Calculated properties

Q: What does HSE06 ΔSCF on r2SCAN geometries give for a Zn atom (neighbours O at 1.90, 1.93, 2.10 and 2.19 Å; nearest metal Zn at 2.66 Å; 3.9 Å from the defect) at interstitial H (charge +1; as a hydroxyl; nearest metals Zn at 2.5 Å, In at 2.5 Å, Zn at 2.8 Å, In at 2.8 Å and Zn at 2.8 Å) in amorphous In-Ga-Zn oxide (In:Ga:Zn = 1:3:6) (remark: not checked against measurements; a learned potential made the glass; without the cell's charged background, about 0.2 eV higher per unit of positive charge)?
A: The Zn 2p binding energy relative to the average for zinc in the defect-free film is 0.66 eV.

Q: What does LAK ΔSCF on r2SCAN geometries give for a Zn atom (with a share of the trapped electrons; neighbours O at 1.95, 1.99 and 2.03 Å; nearest metal Ga at 2.47 Å; 1.5 Å from the defect) at an O vacancy holding one H (charge -1; as H on metal; the missing O was bonded to 2 Ga and 1 Zn; nearest metals Zn at 1.5 Å, Ga at 1.7 Å, Ga at 2.1 Å, In at 3.3 Å and In at 3.8 Å) in underdense amorphous InGaZnO₄ of density 5.24 g/cm³ (remark: not checked against measurements; a learned potential made the glass; metals trap two of the electrons, and in HSE06 such forms are almost never as stable as charge +1; without the cell's charged background, about 0.2 eV higher per unit of positive charge)?
A: The Zn 2p binding energy relative to the average for zinc in the defect-free film is -0.50 eV.

Task: estimate the HSE06 ΔSCF on r2SCAN geometries result for mercury on the zinc site (Hg_Zn) in wurtzite ZnO (charge 0, atom: Zn with 4 O at 1.97 to 1.99 Å, 5.2 Å from the defect) (remark: such values missed their lab check, which had only other elements).
Answer: change in zinc 2p binding energy from its perfect-crystal value 0.05 eV

Task: estimate the HSE06 ΔSCF on r2SCAN geometries result for a Zn atom (neighbours O at 1.89, 1.90, 2.11 and 2.26 Å; nearest metal Zn at 2.85 Å; 3.63 Å from the defect) at interstitial H (charge +1; as a hydroxyl; nearest metals Zn at 2.1 Å, Zn at 2.4 Å, In at 2.6 Å, In at 2.7 Å and Zn at 2.7 Å) in a-InZnO (In:Zn = 1:3) (remark: not checked against measurements; a learned potential made the glass; includes a lasting rearrangement of the glass; without the cell's charged background, about 0.2 eV higher per unit of positive charge).
Answer: Zn 2p binding energy relative to the average for zinc in the defect-free film 0.67 eV

Task: estimate the LAK ΔSCF on r2SCAN geometries result for a Zn atom (neighbours O at 1.92, 2.09 and 2.13 Å; H at 1.54 Å; nearest metal Zn at 3.04 Å; 1.54 Å from the defect) at an O vacancy holding one H (charge -1; as H on metal; the missing O was bonded to 1 In, 2 Ga and 1 Zn; nearest metals Ga at 1.3 Å, In at 1.7 Å, Zn at 2.7 Å, Ga at 3.1 Å and Zn at 3.3 Å) in amorphous In-Ga-Zn oxide (In:Ga:Zn = 2:1:3) (remark: not checked against measurements; a learned potential made the glass; metals trap two of the electrons, and in HSE06 such forms are almost never as stable as charge +1; without the cell's charged background, about 0.2 eV higher per unit of positive charge).
Answer: Zn 2p binding energy relative to the average for zinc in the defect-free film -0.10 eV

Q: What does r2SCAN ΔSCF give for a Zn atom (neighbours O at 1.88, 1.90, 1.93 and 2.30 Å; nearest metal In at 3.01 Å) in a-InZnO (In:Zn = 1:1) (no defects, quench #2) (remark: not checked against measurements; a learned potential made the glass)?
A: The Zn 2p binding energy relative to the average for zinc in the defect-free film is 0.26 eV.

Q: What does HSE06 ΔSCF on r2SCAN geometries give for a Zn atom (neighbours O at 1.88, 1.93 and 2.16 Å; H at 1.67 Å; nearest metal In at 3.00 Å; 1.67 Å from the defect) at interstitial H (charge -1; as H on metal; nearest metals Zn at 1.7 Å, Zn at 1.9 Å, In at 2.2 Å, Zn at 2.7 Å and Ga at 3.5 Å) in amorphous In-Ga-Zn-O (In:Ga:Zn = 1:1:2) (remark: not checked against measurements; a learned potential made the glass; usually not the lowest form at this charge; without the cell's charged background, about 0.2 eV higher per unit of positive charge)?
A: The Zn 2p binding energy relative to the average for zinc in the defect-free film is 0.01 eV.

Task: estimate the HSE06 ΔSCF on r2SCAN geometries result for a Zn atom (neighbours O at 1.90, 1.99 and 2.09 Å; H at 1.65 Å; nearest metal Zn at 2.77 Å; 1.65 Å from the defect) at an O vacancy holding one H (charge +1; as H on metal; the missing O was bonded to 1 In, 1 Ga and 2 Zn; nearest metals Zn at 2.0 Å, Zn at 2.0 Å, In at 2.5 Å, Ga at 2.9 Å and Ga at 3.2 Å) in amorphous In-Ga-Zn oxide (In:Ga:Zn = 3:1:2) (remark: not checked against measurements; a learned potential made the glass; without the cell's charged background, about 0.2 eV higher per unit of positive charge).
Answer: Zn 2p binding energy relative to the average for zinc in the defect-free film 0.21 eV

Q: What does HSE06 ΔSCF on r2SCAN geometries give for a metal with a share of the trapped electrons at interstitial H (charge -1; with two electrons trapped on metals) in amorphous In-Ga-Zn-O (In:Ga:Zn = 4:2:3) (remark: not checked against measurements; a learned potential made the glass; without the cell's charged background, about 0.2 eV higher per unit of positive charge; most sites may ionize in a larger cell; some sites include a lasting rearrangement of the glass; most sites are probably less stable than at charge +1)?
A: The Zn 2p ⟨ΔEb⟩ over 5 Zn sites (zero at the mean Zn binding energy of the film without defects) is -0.18 eV, the lowest Zn 2p binding energy shift among 5 Zn sites with respect to the Zn average in the defect-free film is -0.49 eV and the maximum ΔEB(Zn 2p) over 5 Zn-occupied sites, referenced to the mean for Zn in the defect-free film is 0.30 eV.

Q: What does PBEsol ΔSCF on HSE06 geometries give for a Zn atom (bonded to 4 O at 1.86 to 2.05 Å; 6.5 Å into the amorphous InGaZnO4 from the interface) in a stack of SiO₂ on InGaZnO₄ (both amorphous, model 2) (remark: atoms' shifts narrowly missed their lab check; one small model of the interface)?
A: The Zn 2p XPS peak shift towards higher binding energy from the average position inside the amorphous InGaZnO₄ is 0.03 eV, the ΔEB(Zn 2p, initial state) relative to the amorphous InGaZnO₄ interior mean is 0.15 eV and the Zn 2p binding-energy shift due to final-state effects (reference: average line inside the amorphous InGaZnO₄ film) is -0.12 eV.

Q: What does HSE06 ΔSCF on r2SCAN geometries give for a Zn atom (with a share of the trapped electrons; neighbours O at 2.02, 2.04 and 2.11 Å; nearest metal In at 2.65 Å; 3.28 Å from the defect) at interstitial H (charge -1; as a hydroxyl; nearest metals In at 2.5 Å, Zn at 2.6 Å, In at 2.7 Å, In at 2.9 Å and In at 2.9 Å) in amorphous In-Zn oxide (In:Zn = 2:1) (remark: not checked against measurements; a learned potential made the glass; it may ionize in a larger cell; metals trap two of the electrons, and in HSE06 such forms are almost never as stable as charge +1; includes a lasting rearrangement of the glass; without the cell's charged background, about 0.2 eV higher per unit of positive charge)?
A: The Zn 2p binding energy relative to the average for zinc in the defect-free film is -0.01 eV.

Task: estimate the HSE06 ΔSCF on r2SCAN geometries result for a Zn atom (neighbours O at 1.91, 1.93, 1.98 and 2.03 Å; nearest metal In at 3.05 Å; 2.22 Å from the defect) at interstitial H (charge +1; as a hydroxyl; nearest metals Zn at 2.2 Å, In at 2.6 Å, In at 2.7 Å, In at 2.8 Å and In at 2.9 Å) in amorphous In-Ga-Zn-O (In:Ga:Zn = 10:1:1) (remark: not checked against measurements; a learned potential made the glass; without the cell's charged background, about 0.2 eV higher per unit of positive charge).
Answer: Zn 2p binding energy relative to the average for zinc in the defect-free film 0.12 eV

Q: What does r2SCAN ΔSCF give for a Zn atom (neighbours O at 1.93, 1.94 and 2.05 Å; H at 1.66 Å; nearest metal Zn at 2.92 Å; 1.66 Å from the defect) at interstitial H (charge -1; as H on metal; nearest metals Zn at 1.7 Å, In at 2.0 Å, In at 2.6 Å, Zn at 3.0 Å and Ga at 3.1 Å) in amorphous In-Ga-Zn-O (In:Ga:Zn = 5:1:6) (remark: not checked against measurements; a learned potential made the glass; usually not the lowest form at this charge; without the cell's charged background, about 0.2 eV higher per unit of positive charge)?
A: The Zn 2p binding energy relative to the average for zinc in the defect-free film is 0.18 eV.

Task: estimate the LAK ΔSCF on r2SCAN geometries result for a Zn atom (neighbours O at 1.88, 1.88 and 1.94 Å; nearest metal Zn at 2.78 Å; 2.52 Å from the defect) at an O vacancy (charge +2; the missing O was bonded to 4 Zn; nearest metals Zn at 2.1 Å, Zn at 2.5 Å, Zn at 2.6 Å, Zn at 2.7 Å and Zn at 3.7 Å) in a-InZnO (In:Zn = 1:5) (remark: not checked against measurements; a learned potential made the glass; includes a lasting rearrangement of the glass; without the cell's charged background, about 0.2 eV higher per unit of positive charge).
Answer: Zn 2p binding energy relative to the average for zinc in the defect-free film 0.89 eV

Q: What does HSE06 ΔSCF on r2SCAN geometries give for a Zn atom (neighbours O at 1.88, 1.89 and 1.93 Å; nearest metal Ga at 2.77 Å; 2.05 Å from the defect) at an O vacancy (charge +2; the missing O was bonded to 1 In and 3 Zn; nearest metals Zn at 1.9 Å, Zn at 2.1 Å, In at 2.2 Å, Zn at 2.5 Å and Zn at 3.6 Å) in amorphous In-Ga-Zn-O (In:Ga:Zn = 1:1:4) (remark: not checked against measurements; a learned potential made the glass; without the cell's charged background, about 0.2 eV higher per unit of positive charge)?
A: The Zn 2p binding energy relative to the average for zinc in the defect-free film is 1.13 eV.

Q: What does HSE06 ΔSCF on r2SCAN geometries give for the metal atom (of those within 4 Å) whose 1s level changes most at an O vacancy (charge +2) in amorphous Ga-Zn oxide (Ga:Zn = 1:1) (remark: not checked against measurements; a learned potential made the glass; without the cell's charged background, about 0.2 eV higher per unit of positive charge; some sites include a lasting rearrangement of the glass)?
A: The Zn 2p ⟨ΔEb⟩ over 6 Zn sites (zero at the mean Zn binding energy of the film without defects) is 0.51 eV, the lowest Zn 2p binding energy shift among 6 Zn sites with respect to the Zn average in the defect-free film is 0.09 eV, the maximum ΔEB(Zn 2p) over 6 Zn-occupied sites, referenced to the mean for Zn in the defect-free film is 1.28 eV, the ΔEB(Zn 2p) relative to the Zn average in the defect-free film (mean of the 3 sites coordinated to 3 O) is 0.87 eV and the ΔEB(Zn 2p) relative to the Zn average in the defect-free film (mean of the 3 sites coordinated to 4 O) is 0.14 eV.